Simulation summary

Calculations on tetragonal YBaSe₂F in P4/mmm, No. 123 with DFT-PBEsol yield a formation energy of -2.55 eV per atom.

With PBEsol+D3(BJ), we obtain for monoclinic BiInO₄ in P2/c, No. 13 (remark: doubtful: it includes the strain energy of another functional's geometry) a formation energy of -1.26 eV per atom.